DFT results

| formula | symmetry | theory | result |
|---|---|---|---|
| Cs₄Rb₂C₃₂Te₉ | Pmm2, #25 | r2SCAN+rVV10, for its lowest face | surface energy γ 0.13 J m-2; WF 3.67 eV |
| Rb2NaLiYb4I12 | C2/m | r2SCAN+rVV10, for its lowest face | surface energy γ 0.08 J m-2; ionization potential of the surface 3.83 eV |
| Y₂Ru₃Si₃ | P4/nmm, #129 | r2SCAN, for its lowest face | surface energy γ 0.78 J m-2; WF 2.59 eV |
| Ba₂Ge₂BN | Imm2, #44 | r2SCAN, for its lowest face | surface energy γ 0.05 J m-2; WF 1.41 eV |
| CrB-type ZrNi | - | r2SCAN, for its lowest face | surface energy γ 1.65 J m-2; WF 3.64 eV |
| LiV6O7 | R-3 | r2SCAN, for its lowest face | surface energy γ 1.31 J m-2; WF 1.85 eV |
| HfZr₃C₄ | Pm3̄m, #221 | r2SCAN, for its lowest face | surface energy γ 1.75 J m-2; WF 4.04 eV |
| V₇Te | Im3̄m, #229 | r2SCAN, for its lowest face | surface energy γ 1.28 J m-2; WF 3.78 eV |
| W₁₇InAs₂ | P4/mmm, #123 | r2SCAN, for its lowest face | surface energy γ 0.28 J m-2; WF 4.23 eV |
| Hg₄Zr₁₁N₁₀ | P3̄m1, #164 | r2SCAN, for its lowest face | surface energy γ 0.56 J m-2; WF 4.51 eV |
| In2Hf4N3 | P-3m1 | r2SCAN, for its lowest face | surface energy γ 0.67 J m-2; WF 4.03 eV |
| Ta₇AlC₈ | Fm3̄m, #225 | r2SCAN, for its lowest face | surface energy γ 1.64 J m-2; WF 3.62 eV |